## AgInTe<sub>2</sub> (silver indium telluride) (space group P-4m2)
r2SCAN+rVV10 results
shear modulus of elasticity: 13 GPa
Young's modulus (Y): 37 GPa

## Rb<sub>2</sub>Zn<sub>3</sub>S<sub>4</sub> (space group Ibam), neutral S monovacancy, S-rich
r²SCAN results
ΔE<sub>f</sub>: 3.31 eV